When orthorhombic ordered Al0.125In0.125Ga0.75Sb0.75As0.25 (Imm2, no. 44) is calculated with r²SCAN+rVV10, the enthalpy of mixing ΔH_mix from the Amm2 end members InGa3Sb3As and AlGa3Sb3As is 1.145 meV per atom.